Computed values

Within DFT (r2SCAN), Rb5AgO2Se (P4/mmm) is found to have an electron effective mass of 0.58 mₑ. Within DFT (r2SCAN), K2NiF4-type Ca$_{2}$GeO$_{4}$ (I4/mmm, tetragonal) ((001) biaxial strain, ε = +0.75%) is found to have an electron effective mass of 0.43 mₑ. Within TASK, BaMg2P2O8 (P-3) (-3% biaxial strain in the (0001) plane, other dimensions held) is found to have an electron effective mass of 0.56 mₑ. C$_{12}$H$_{12}$N$_{2}$Te$_{2}$ (P$\bar{1}$, triclinic) (2 GPa) was studied in r2SCAN+D3(BJ), where its electron effective mass equals 0.88 mₑ. the barium sodium bismuth sulfide BaNaBiS$_{3}$ (P2$_{1}$/m, monoclinic) was studied in DFT (r2SCAN), where its electron effective mass equals 0.33 mₑ. HgB$_{2}$GeO$_{6}$ (R$\bar{3}$, rhombohedral) was studied in DFT-PBEsol, where its electron effective mass equals 0.46 mₑ. Within vdW-DF2, the barium strontium magnesium oxide BaSr$_{2}$Mg$_{3}$O$_{6}$ (C2, monoclinic) is found to have an electron effective mass of 0.40 mₑ. C3H3BrN2S3 (P21/m) (-0.5% biaxial strain in the (001) plane) was studied in r2SCAN+D3(BJ) (remark: doubtful), where its electron effective mass equals 3.57 mₑ. Within AK13, Cs$_{2}$Pb$_{2}$STe$_{2}$ (C2/m, monoclinic) (remark: doubtful) is found to have an electron effective mass of 1.79 mₑ. the tin platinum sulfide SnPtS$_{4}$ (Pma2, orthorhombic) was studied in LAK, where its electron effective mass equals 0.72 mₑ. the gallium aluminum phosphide GaAl$_{2}$P$_{3}$ (Cc, monoclinic) (+2% strain along [100], no Poisson relaxation) was studied in DFT (r2SCAN), where its electron effective mass equals 0.35 mₑ. Be$_{2}$Mg$_{5}$S$_{4}$Se$_{3}$ (R3m, rhombohedral) was studied in MS1, where its electron effective mass equals 0.29 mₑ. Within DFT (r2SCAN), In$_{4}$Al$_{3}$As$_{4}$P$_{3}$ (R3m, rhombohedral) (6 GPa) is found to have an electron effective mass of 0.36 mₑ. CAuClSe (Cmcm, orthorhombic) was studied in r2SCAN+rVV10, where its electron effective mass equals 0.82 mₑ. Within SCAN, the strontium bismuth tantalum oxide Sr$_{2}$BiTaO$_{6}$ (Fm$\bar{3}$m, cubic) is found to have an electron effective mass of 0.59 mₑ. Within DFT-PBEsol, the sodium scandium telluride NaScTe$_{2}$ (P6$_{3}$/mmc, hexagonal) is found to have an electron effective mass of 0.56 mₑ. Within DFT-PBEsol, the magnesium tin oxide Mg$_{6}$SnO$_{8}$ (Fm$\bar{3}$m, cubic) is found to have an electron effective mass of 0.34 mₑ. Within LAK, the scandium indium aluminum nitride ScInAlN$_{3}$ (P3m1, trigonal) (uniaxially strained by -2.4% along [0001]) is found to have an electron effective mass of 0.33 mₑ. the lanthanum scandium selenide LaSc$_{3}$Se$_{6}$ (Imm2, orthorhombic) was studied in DFT-PBEsol, where its electron effective mass equals 0.55 mₑ. H6SeSBr2 (R3m) (-1% biaxial strain in the (0001) plane) was studied in DFT (LDA), where its electron effective mass equals 0.33 mₑ. Within DFT-PBEsol, Al$_{3}$Ga$_{3}$S$_{6}$TeSe$_{2}$ (Cm, monoclinic) (+3% biaxial (001) strain at constant perpendicular cell length) is found to have an electron effective mass of 0.22 mₑ. Within EV93, Na4TeO5 (I4) is found to have an electron effective mass of 0.54 mₑ. HgMg4S5 (I-4) (+1.5% uniaxial strain along [110]) was studied in DFT-PBEsol, where its electron effective mass equals 0.26 mₑ. Within HISS, C$_{6}$H$_{12}$N$_{2}$S$_{4}$ (P$\bar{1}$, triclinic) (remark: doubtful) is found to have an electron effective mass of 0.62 mₑ. the sodium lithium molybdenum oxide NaLiMoO$_{4}$ (I$\bar{4}$, tetragonal) was studied in DFT-PBEsol, where its electron effective mass equals 4.56 mₑ. Within DFT (r2SCAN), ordered GeSe$_{0.25}$Te$_{0.75}$ (Pm, monoclinic) (remark: doubtful: the cells may differ in a second way, such as a distortion that only some of them made, so their differences needn't come from the stated change) is found to have an electron effective mass of 0.15 mₑ. Within r2SCAN+D4, C$_{6}$FI$_{2}$N$_{3}$O$_{6}$ (C2, monoclinic) (0.5 GPa) is found to have an electron effective mass of 4.29 mₑ. monoclinic AlNbO$_{4}$ (+1.5% strain along [010], no Poisson relaxation) was studied in hybrid DFT (HSE06) (remark: doubtful), where its electron effective mass equals 1.29 mₑ. the calcium titanium chloride CaTiCl$_{5}$ (C2/c, monoclinic) was studied in DFT (r2SCAN) (remark: doubtful), where its electron effective mass equals 3.45 mₑ. Within r2SCAN+D3(BJ), C$_{2}$H$_{7}$ClN$_{4}$O$_{4}$Se (P$\bar{1}$, triclinic) (remark: doubtful) is found to have an electron effective mass of 3.33 mₑ. Within DFT (r2SCAN), SnGe$_{4}$Se$_{3}$Te$_{2}$ (I4mm, tetragonal) ((110) biaxial strain, ε = +1%) is found to have an electron effective mass of 0.17 mₑ. Within HSE06+D3, C$_{2}$H$_{4}$S$_{2}$ (Pna2$_{1}$, orthorhombic) is found to have an electron effective mass of 2.39 mₑ.